{"compound": "bulk AlP (F-43m) in which 1.56% of the aluminum sites are occupied by tin (impurity density 3.8×10²⁰ cm⁻³)", "system": "periodic array of neutral dopants, at the undoped r2SCAN lattice, no spin-orbit coupling", "method": "LAK on r²SCAN geometries", "remark": "not checked against measurements", "Fermi level above the conduction band edge [eV]": 0.202}
{"compound": "HfB2", "space_group": "P6/mmm", "system": "Pt on B's site", "method": "DFT (r2SCAN)", "Bader charge of Pt [e]": -1.86, "magnetic moment of Pt [μB]": 0, "relaxation volume [Å³]": 18.4, "shortest Pt-B distance [Å]": 2.03, "shortest Pt-Hf distance [Å]": 2.62}
{"compound": "interstitial O near the interface of Al2O3 on cation-terminated In0.5Ga0.5As(001)", "system": "6.0 Å into the In0.5Ga0.5As from interface 2, the lower cation-terminated (001) face of In0.5Ga0.5As against Al2O3, bonded to 1 As + 1 Ga + 1 In at charge +2, bonded to 2 Ga + 2 In at charge -2, Fermi level at the VBM of In0.5Ga0.5As, against O2 molecules", "method": "HISS", "remark": "one site in one model; not checked against measurements", "formation energy (charge 0) [eV]": -1.25}
{"compound": "HfZrO4 (HZO)", "space_group": "Cmmm, No. 65", "system": "Ag dopant on a Hf site", "method": "DD-RSH-CAM", "remark": "less sure for a partly filled d or f shell", "transition level above valence band (+1/-1) [eV]": 1.25, "transition level below conduction band (+1/-1) [eV]": 5.27, "transition level above valence band (-1/-2) [eV]": 2.16, "transition level below conduction band (-1/-2) [eV]": 4.36, "transition level above valence band (-2/-3) [eV]": 3.10, "transition level below conduction band (-2/-3) [eV]": 3.42}
{"compound": "amorphous In-Ga-Zn-O (In:Ga:Zn = 1:4:1)", "system": "In atom (bonded to 5 O at 2.04 to 2.51 Å), defect-free, quenched sample 3", "method": "r²SCAN with semicore states", "remark": "such values missed their lab check, which had only other elements; a learned potential made the glass", "quadrupole coupling C_Q of ¹¹⁵In [MHz]": -318}
{"compound": "wurtzite gallium(III) nitride", "space_group": "P63mc, No. 186", "system": "O dopant on a N site paired with a B dopant on a Ga site, charge +1, Cs symmetry, local vibrational mode: the 3rd highest of 10, mostly of atoms other than the defect's B and O", "method": "DFT (r2SCAN)", "share of the mode's kinetic energy (on an N 1.54 Å from the defect's B)": 0.33, "share of the mode's kinetic energy (on an N 1.53 Å from the defect's B, the higher in share of 2 such)": 0.30, "share of the mode's kinetic energy (on an N 1.53 Å from the defect's B, the lower in share of 2 such)": 0.30}
{"compound": "CrF3(01-12) at its fivefold site", "system": "reaction Cr* + 3 F* + Sn(acac)2(g) → Cr vacancy + CrF2(acac)(g) + SnF(acac)(g) at a top Cr atom (originally bonded to 5 F), 1.27 nm² cell", "method": "HSE06-D3(BJ)//r²SCAN+rVV10", "remark": "r2SCAN+rVV10 missed its lab check on which materials etch; includes a rearrangement of the surface", "overall reaction energy per atom removed [eV]": 4.95}
{"compound": "SiH2Cl2* dissociation to SiHCl2* and H* on the Ni/Si-terminated NiSi(111) surface at a preadsorbed CH2CHCH2 coverage of 1.7 nm⁻²", "system": "1.16 nm² cell", "method": "RPBE//rev-vdW-DF2", "remark": "the saddle is mainly another motion than the bond's breaking; the reactant is unbound in this method, so this means little", "activation barrier from the adsorbed reactant [eV]": 0.33}
{"compound": "amorphous In-Ga-Zn-O (In:Ga:Zn = 3:2:1)", "system": "In atom (bonded to 6 O; 2.74 Å from the defect) at interstitial H (charge +1; as a hydroxyl; nearest metals Ga at 2.5 Å, In at 2.6 Å, Ga at 2.6 Å, In at 2.7 Å and In at 2.8 Å)", "method": "DFT (r2SCAN)", "remark": "such values missed their lab check, which had only other elements; a learned potential made the glass", "quadrupole coupling C_Q of ¹¹⁵In [MHz]": 198, "field-gradient asymmetry η": 0.74}
{"compound": "monoclinic gallium(III) oxide", "system": "Ga-site vacancy paired with a Ca dopant on a Ga site, on the Ga site with 4 O neighbours at a mean 1.84 Å and the Ga site with 6 O neighbours at a mean 2.00 Å, net spin 0 μB at charge -2 and 1 μB at charge -3, in a metastable form at charge -2", "method": "DD-r²SCAN + one-dimensional multiphonon theory with HSE06 coupling", "remark": "one charge is never the lowest (negative U); may be a broken-symmetry spin state; the pair isn't bound at some charges; an unsure charge correction; the carrier's state changes on the way, so the curve is extrapolated; from an extrapolated curve; such values missed their lab check badly, and real capture can be far faster", "direct multiphonon capture cross-section at 300 K (electron capture at charge -2) [cm²]": 3.7e-23}
{"compound": "zincblende SiGe", "space_group": "F-43m, No. 216", "system": "Au dopant on a Si site, an ordered alloy, net spin 2 μB at charge +1 and 1 μB at charge 0", "method": "DD-r²SCAN", "remark": "the spin is unsure; a lower electronic state was found; such values missed their lab check", "relaxation energy (charge +1, from the geometry of charge 0) [eV]": 0.10, "Huang Rhys factor (charge +1, from the geometry of charge 0)": 7.9, "effective phonon energy (charge +1, along the +1/0 configuration coordinate) [meV]": 13, "relaxation energy (charge 0, from the geometry of charge +1) [eV]": 0.10, "Huang Rhys factor (charge 0, from the geometry of charge +1)": 7.2, "effective phonon energy (charge 0, along the +1/0 configuration coordinate) [meV]": 14}
{"compound": "C2H4 on bare θ-phase TaN(0001) terminating in Ta", "system": "coverage 1.12 per nm², intact", "method": "r²SCAN+rVV10", "remark": "the surface is metastable, as it has a lower form", "net Bader charge on the adsorbate [e]": -1.05, "work function change on adsorption [eV]": -0.67}
{"compound": "adsorbed NiCl on NiAl(110) (mixed Al/Ni termination, CH3 precoverage 7.5 nm⁻²)", "system": "0.94 nm² cell", "method": "RPBE//rev-vdW-DF2", "remark": "the same calculation in rev-vdW-DF2 missed its lab check on clean surfaces; the layer rearranges into a lower form than its reference; an adsorbed state may be short-lived", "formation energy (against Ni(s), HCl(g) and H2(g)) [eV]": 0.11, "change in adsorption energy from the clean surface (positive if weaker) [eV]": 0.33}
{"compound": "2H-WSe2", "space_group": "P63/mmc", "system": "O on Se's site next to a vacancy of W, 2H polytype, at the measured lattice, charge -3, Cs symmetry, local vibrational mode: the highest of 4", "method": "DFT (r2SCAN)", "share of the mode's kinetic energy (on the defect's O)": 0.93, "share of the mode's kinetic energy (on a W 1.95 Å from the defect's O, the higher in share of 2 such)": 0.03, "share of the mode's kinetic energy (on a W 1.95 Å from the defect's O, the lower in share of 2 such)": 0.03, "angle of the motion from the c axis (for the defect's O) [degrees]": 37}
{"compound": "the gas-phase protolysis MoI4 + HN(CH3)2 → Mo(N(CH3)2)I3 + HI", "method": "ωB97X-D3(BJ)", "activation entropy at 298 K and 1 bar (from separated reactants, triplet path) [J/(mol K)]": -146.2, "zero-point contribution to the activation enthalpy (from separated reactants, triplet path) [kJ/mol]": -13.8}
{"compound": "single Co adatom on Cu(111) with Pb in a quarter of its top layer", "method": "transition-state theory on RPBE with r²SCAN+rVV10's prefactor", "remark": "not checked against measurements; the added element's arrangement is assumed; the prefactor is assumed, and may be tenfold off", "rate per path of exchange with a surface atom (25 °C) [s⁻¹]": 0.0073, "rate per path of exchange with a surface atom (100 °C) [s⁻¹]": 6.3, "rate per path of exchange with a surface atom (250 °C) [s⁻¹]": 14000, "rate per path of exchange with a surface atom (400 °C) [s⁻¹]": 990000}
{"compound": "monoclinic HfO2", "space_group": "P21/c", "system": "Ti on Hf's site next to a vacancy of O, on the O site with 3 Hf neighbours at a mean 2.08 Å, net spin 2 μB at charge 0 and 1 μB at charge -1, in a metastable form at charge -1", "method": "HISS", "remark": "such values missed their lab check", "vertical emission energy if radiative (electron capture at charge 0) [eV]": 0.46, "vertical photoionization energy (electron release from charge -1) [eV]": 2.50}
{"compound": "Al2O3(0001) (α phase, clean surface)", "system": "S atom (bonded to O and Al of the surface) of adsorbed atomic S, coverage 0.73 per nm²", "method": "r²SCAN ΔSCF on r²SCAN+rVV10 geometries", "remark": "not checked against measurements", "initial-state part of the S 2p3/2 shift (relative to S bonded to 2 H in gaseous H2S) [eV]": -0.24}
{"compound": "carbon substituting for oxygen near the interface of amorphous SiO2 on amorphous InGaZnO4", "system": "6.4 Å into the amorphous InGaZnO4 from interface 2", "method": "DFT (r2SCAN)", "remark": "one site in one model; one charge is only metastable; the glass itself may hold the carrier; includes a wider rearrangement of the stack; an unsure charge correction; the same calculation in HSE06 missed its lab check", "transition level above valence band of amorphous InGaZnO4 (+4/+2) [eV]": 1.86}
{"compound": "amorphous InGaO_x (In/Ga = 2/1)", "system": "Ga atom (bonded to 4 O; to 5 O without the defect; 2.18 Å from the defect) at an O vacancy (charge 0; the missing O was bonded to 2 In and 1 Ga; nearest metals In at 1.9 Å, In at 2.1 Å, Ga at 2.2 Å, In at 3.6 Å and In at 3.6 Å)", "method": "LAK on r²SCAN geometries", "remark": "such values missed their lab check; a learned potential made the glass; it may ionize in a larger cell", "quadrupole coupling C_Q of ⁷¹Ga [MHz]": 21.5}
{"compound": "pristine β-Si3N4(0001)", "system": "band of the N-C stretch of CH2 bonded to C and N (mixed with the N-C stretch of CH3 bonded to N; the highest in wavenumber of 4 such; one mode per cell) at the reacting site after the step Hf(NEtMe)4 → Hf(NEtMe)3* + NEtMe*, 1.5 nm² cell", "method": "rev-vdW-DF2", "remark": "the product may have lower forms", "mean length of the stretching bonds [Å]": 1.454}
{"compound": "a-Si2N2O slab carrying 1.7 NH2, 3.4 OH and 3.4 NH per nm² of surface", "system": "etch step (*N)(*O)2SiF + HF(g) + HF(g) → (*N)(*O)SiF2 + *OH + HF(g) (HF breaking the Si-O back bond, with a second HF as the proton's relay), at the Si that starts bonded to F at 1.59, O at 1.62, O at 1.62 and N at 1.70 Å, whose 1.62 Å bond breaks, 1.18 nm² cell", "method": "HSE06-D3(BJ)//r²SCAN+rVV10", "remark": "r2SCAN+rVV10 missed its lab check on barriers; its edge-sharing tetrahedra may be unusually reactive; one patch of a glass that a learned potential made; one site of one small amorphous model; the surface is metastable, as it has a lower form", "activation barrier (from the adsorbed state) [eV]": 1.25, "transition-state energy (relative to the separated reactants) [eV]": -0.16, "reverse barrier (from the adsorbed products) [eV]": 0.77}
{"compound": "Ir(MeCp)(cod) adsorbed on Ir(111) precovered with 7.4 O per nm²", "system": "1.61 nm² cell, cod: 1,5-cyclooctadiene", "method": "rev-vdW-DF2", "remark": "includes a transfer of charge that depends on the cell, and is probably overstated", "longest Ir-C bond length within the adsorbate [Å]": 2.32, "longest C-C bond length within the adsorbate [Å]": 1.54}
{"compound": "antipolar orthorhombic (Pbca) Hf0.5Zr0.5O2 with Sr on 6.25% of the cation sites and Nb on 12.5% of the cation sites", "system": "stress-free, one quasi-random Hf13Zr13Nb4Sr2O64 cell", "method": "DFT (r2SCAN)", "remark": "not checked against measurements", "shortest edge of the pseudocubic cell [Å]": 5.040, "middle edge of the pseudocubic cell [Å]": 5.101, "longest edge of the pseudocubic cell [Å]": 5.266}